Calculated properties

C₄H₂₀Cl₆Ir₂O₆ in P1̄, triclinic, [100] axis strained uniaxially by -3% by rVV10 (remark: doubtful) -> me* 3.37 m0
Mg₂ZnSnO₄ in C2/m, monoclinic by WC -> me* 0.57 m0
SnPb₂TeO₄Br₂ in Amm2, orthorhombic by r2SCAN -> me* 0.34 m0
C₁₀H₁₂O₈ in P1̄, triclinic, at p = 1 GPa by r2SCAN+D3(BJ) (remark: doubtful) -> me* 5.02 m0
Sr₂CaMgCl₈ in Cmmm, orthorhombic by PBEsol+D3(BJ) -> me* 0.52 m0
AgCuAlInSe₄ in I4̄, tetragonal by HSE03 -> me* 0.12 m0
SnPSe in Pnna, orthorhombic by r2SCAN+rVV10 -> me* 0.57 m0
Cs₂MnF₂Br₄ in I4/mmm, tetragonal by WC -> me* 0.83 m0